{"compound": "interstitial H close to the interface of Al2O3 on the In-terminated (001) surface of InAs", "system": "7.1 Å into the InAs from interface 1, the upper cation-terminated (001) face of InAs against Al2O3, bonded to 1 As at charge +1, bonded to 1 In at charge -1", "method": "TASK", "remark": "one site in one model; a metastable level in HSE06; its depth differs with its charge; the same calculation in HSE06 missed its lab check", "transition level above valence band of InAs (0/-1) [eV]": 0.25}